With r2SCAN+SOC, we obtain for FeNb₂ (space group I4/mcm, no. 140) an electronic density of states near the Fermi level (within about 0.2 eV) of 0.958 states/eV per atom. Calculations on CoNiZnGa (space group I-4m2) with LDA yield an electronic density of states near the Fermi level (within about 0.2 eV) of 0.650 states/eV per atom and a mean carrier speed at the Fermi energy of 3.488 10⁵ m/s. Calculations on MgAl5 (space group P-6m2) with r2SCAN yield an electronic density of states near the Fermi level (within about 0.2 eV) of 0.388 states/eV per atom, an unscreened plasma energy averaged over polarisation directions of 9.457 eV, an ωp (basal plane) of 9.575 eV, an intraband plasma energy for polarisation parallel to the c axis of 9.217 eV, a ρ × λ (directional average) of 7.340 10⁻¹⁶ Ω m² and a basal-plane ρλ of 6.923 10⁻¹⁶ Ω m². With TASK, we obtain for ordered ZrIn₀.₅Al₀.₅ (space group P4/mmm, no. 123) (+0.5% (100) biaxial strain) an electronic density of states near the Fermi level (within about 0.2 eV) of 0.580 states/eV per atom and a mean carrier speed at the Fermi energy of 4.599 10⁵ m/s. Calculations on TiPt6Pd (space group P4/mmm) (-2% biaxial strain in the (001) plane) with PBEsol yield an electronic density of states near the Fermi level (within about 0.2 eV) of 0.882 states/eV per atom and an average in-plane stress (σxx + σyy)/2 (tensile > 0) of -7.487 GPa. Calculations on Ag₃Lu₂Ba (space group P4/mmm, no. 123) with HSE06 yield an electronic density of states near the Fermi level (within about 0.2 eV) of 0.645 states/eV per atom. With LDA, we obtain for ordered Hf₀.₂₅Ti₀.₇₅ (space group Cmcm, no. 63) an electronic density of states near the Fermi level (within about 0.2 eV) of 1.212 states/eV per atom. With r2SCAN, we obtain for Hf2ZrLiN (space group P4/mmm) an electronic density of states near the Fermi level (within about 0.2 eV) of 0.500 states/eV per atom, an unscreened plasma energy averaged over polarisation directions of 4.467 eV, an ωp (basal plane) of 4.426 eV, an intraband plasma energy for polarisation parallel to the c axis of 4.549 eV, a ρ × λ (directional average) of 13.11 10⁻¹⁶ Ω m² and a basal-plane ρλ of 13.29 10⁻¹⁶ Ω m².